DFT results

1. B2 Fe2 Re1 Ta1 (space group Pmn2_1, orthorhombic): DFT (r2SCAN) net spin moment 0.00 μB/atom
2. Fe1 Li2 O4 V1 (space group Imm2, orthorhombic): hybrid DFT (HSE06) net spin moment 0.00 μB/atom
3. Ba1 Br4 F4 Pb3 (space group P4mm, tetragonal): r²SCAN+rVV10 net spin moment 0.00 μB/atom
4. Ba2SbBSe5 (space group C2): r²SCAN+rVV10 net spin moment 0.00 μB/atom
5. Mg5 Ni3 Sb1 (space group P1, triclinic): DFT (r2SCAN) net spin moment 0.00 μB/atom
6. KCuGaO3 (space group C2/c): DFT (r2SCAN) D_calc 4.52 g/cm3, atomisation energy per atom 4.09 eV atom⁻¹
7. L21 Ni2MnSi: DFT (r2SCAN) calculated Eg 0.00 eV
8. CuAu-ordered GaAlAs2: evGW0 from r²SCAN lowest direct quasiparticle bandgap at the evGW₀ level 2.19 eV
9. Hg3 Na5 (space group I4/mcm, tetragonal): DFT (PBE) formation energy per atom -0.21 eV atom⁻¹
10. Cl3 K1 Sr1 (space group Cmcm, orthorhombic): r²SCAN+rVV10 net spin moment 0.00 μB/atom
11. C4 Cl6 (space group C2, monoclinic): hybrid DFT (HSE06) calculated minimum direct band gap 4.59 eV
12. As1 Ca1 N1 Sr2 (space group Imma, orthorhombic): r²SCAN+rVV10 D_calc 4.16 g/cm3, decomposition energy (negative if stable) 16 meV per atom, atomisation energy per atom 3.98 eV atom⁻¹
13. Sb2OSe2 (space group C2/m): hybrid DFT (HSE06) calculated Eg 1.22 eV
14. vacancy-ordered double perovskite potassium hexachlorotitanate(IV): DFT (r2SCAN) D_calc 2.38 g/cm3, decomposition energy (negative if stable) -66 meV per atom, atomisation energy per atom 3.66 eV atom⁻¹; vs expt.: density 2.4 g/cm³ (298 K)
15. O3 Ti1 V1 (space group R-3, rhombohedral): DFT (r2SCAN) site magnetic moment (max.) 1.86 Bohr magnetons, magnetisation μ0M 0.00 T, lowest energy among non-FM spin configurations, referenced to FM -286 meV per magnetic atom
16. Fe1 H2 Sc2 (space group I4/mmm, tetragonal), spin-unpolarized: DFT (r2SCAN) formation energy per atom -0.25 eV atom⁻¹